Calculated properties

- α-quartz SiO₂ (#154), B(Si)–S(O), charge -1, atom: B with 3 O at 1.44 Å and 1 S at 2.02 Å, part of the defect: HSE06 ΔSCF on r²SCAN geometries (remark: such values missed their lab check, which had only other elements) B 1s XPS chemical shift vs. B on the Si site (q = -1) -0.44 eV
- BN (F-43m), C on N's site next to a vacancy of B, charge -2, atom: B with 1 C at 1.55 Å and 3 N at 1.55 to 1.61 Å, 1.6 Å from the defect: HSE06 ΔSCF on r²SCAN geometries (remark: such values missed their lab check, which had only other elements) ΔEB(B 1s) relative to the perfect crystal -2.01 eV